DFT results

- B3 aluminum antimonide, tin substitutional on antimony (Sn_Sb), 1 in every 16 substituted: revPBE+D3 (remark: doubtful: it includes the strain energy of another functional's geometry) substitution energy 1.03 eV
- Hg2SSe (Cm), (010) surface, 6.4 Å film: DFT-PBEsol E_surf 0.19 J/m^2
- Pt3Ge2 (Cmcm), bismuth substitutional on germanium (Bi_Ge) (7-fold site), 12.5% Bi-doped: DFT-PBEsol a-axis length 3.464 Å, lattice parameter b 12.42 Å, lattice parameter c 7.663 Å, ⟨d⟩ from the doped site to its 7 NNs 2.756 Å, atomic volume change ΔΩ/Ω0 3.095 %
- HfZrGe2O8 (I-4), neutral Ge vacancy (site 2 of 2), 24-atom cell: DFT-r2SCAN net spin magnetic moment per cell 4 Bohr magnetons, maximum local spin moment 0.668 Bohr magnetons